DFT results

formula  space group  functional  result
tetragonal SrCuGe3  I4mm  vdW-DF3-opt2  volume 19.9 Å³/atom
hexagonal LaPtZn  P-6m2  HSE  density of states within about 0.2 eV of the Fermi level 0.518 states/eV per atom; mean Fermi velocity 5.723 10⁵ m/s
In4AsBi3  P-43m  SevenNet-0 (machine-learned potential)  bulk modulus 33 GPa
trigonal CsNaPH  P3m1  WC  volume 26.2 Å³/atom